Calculated properties

Ba2SrAg intermetallic (Pnma, No. 62)
functional: mBEEF
density of states N(E) averaged over approximately EF ± 0.4 eV: 1.179 states/eV per atom

RbIn4 intermetallic (I4/mmm, No. 139), neutral In-site vacancy (V_In) (4-fold site), 25-atom cell
functional: r2SCAN
mean radial displacement of the defect's first coordination shell (positive outward): 0.066 Å
largest displacement of a host atom: 0.180 Å

ScZrNi4Al2 intermetallic (P-6m2, No. 187)
functional: r2SCAN
density of states N(E) averaged over approximately EF ± 0.4 eV: 0.632 states/eV per atom

Sn2ZrF8 (C2/m), sheet, 1 layer
functional: HSE06
valence band maximum below the vacuum level: 7.28 eV

calcium palladium silver antimonide Ca2Pd3AgSb4 (C222, No. 21), Zn replacing Pd (Zn_Pd) (5-fold site), 1 in 9
functional: HSE06
energy of substitution: 1.13 eV

Ni6Sn4InBi intermetallic (Amm2, No. 38)
functional: PBEsol
remark: doubtful
enthalpy of mixing ΔH_mix from the Cmcm end members Ni3Sn2In and Ni3Sn2Bi: -3.034 meV per atom

Rh2Ni intermetallic (P-3m1, No. 164)
functional: PBEsol+DMFT
calculated energy gap: 0.00 eV

Al1 Ga4 P1 Sb4 (Imm2, No. 44)
functional: r2SCAN+SOC
remark: doubtful: the gap is so narrow that the bands may be inverted
conduction-band effective mass: 0.05 m0

manganese chromium selenide Mn4CrSe8 (R-3m, No. 166), Cd replacing Mn (Cd_Mn) (site 1 of 2), 1 in 8
functional: PBEsol
energy of substitution: 0.37 eV

Sn2Ge2RuP4 (P1)
functional: PET-OMat-S (machine-learned potential)
compression modulus: 85 GPa

BaNi2Ge (P63/mmc), (10-10) surface, 7.1 Å film
functional: HSE06
remark: doubtful
density of states N(E) averaged over approximately EF ± 0.2 eV: 0.500 states/eV per atom

cesium barium iridium hydride CsBaIrH6 (F-43m, No. 216), Pd replacing Ir (Pd_Ir), 1 in 8
functional: PBEsol
total magnetization of the cell: 1 μB
maximum local spin moment: 0.147 μB

palladium nickel germanide PdNiGe (P-62m, No. 189), (10-10) slab, 5.4 Å film
functional: HSE12s
calculated energy gap: 0.00 eV

TiNb2Ru6Al3 intermetallic (I4/mmm, No. 139), neutral Ru-site vacancy (V_Ru) (next to 4 Al and 4 Nb), 24-atom cell
functional: GAM
density of states N(E) averaged over approximately EF ± 0.4 eV: 0.441 states/eV per atom

2H-silver aluminium oxide, Nb replacing Ag (Nb_Ag), 1 in 8
functional: PBEsol+DMFT
maximum long-time d-shell magnetic moment in the paramagnetic phase: 1.448 μB
maximum short-time (τ = 0) d-shell moment: 1.917 μB

As2 In7 N2 P3 (Cm, No. 8), Sn replacing As (Sn_As) (site 1 of 2), 16.7% Sn
functional: r2SCAN
unit cell dimension a: 13.41 Å
lattice constant b: 4.002 Å
lattice constant c: 12.17 Å
mean distance between the dopant and its 4 nearest neighbours: 2.746 Å
relative change in volume per atom: 1.039 %

BaHfAs2 (C2/m)
functional: PET-OMat-S (machine-learned potential)
cell volume per atom: 27.0 Å3/atom

strontium nickel silicide SrNiSi2, thin (11-20)-oriented layer, about 10 Å thick (on the ordered crystal's own axes), with Pd for the outermost Ni
functional: HSEsol
calculated energy gap: 0.00 eV

orthorhombic beryllium silicon nitride, Ge replacing Si (Ge_Si), 1 in 8
functional: r2SCAN
energy of substitution: 2.65 eV

TaPd2 intermetallic (Immm, No. 71), In replacing Ta (In_Ta), 1 in 9
functional: PBEsol
energy of substitution: 0.64 eV

titanium vanadium oxide TiVO4 (I41md, No. 109), (110) slab, 11.4 Å film
functional: HISS
maximum local spin moment: 1.548 μB

gadolinium palladium silicide GdPd2Si (Pnma, No. 62), (100) slab, 7.3 Å film
functional: r2SCAN
net spin moment: 1.89 μ_B/atom

Sr2ZnAsBi (P21/m), neutral Zn-on-Bi antisite, 30-atom cell
functional: optB88-vdW
remark: doubtful: a missing or small moment may come from starting with too little spin, or none
calculated energy gap between occupied and unoccupied states: 0.000 eV

magnesium scandium boride MgSc2B6 (P6/mmm, No. 191), (10-10) slab, 18.6 Å film
functional: HSE06
remark: doubtful
WF: 3.81 eV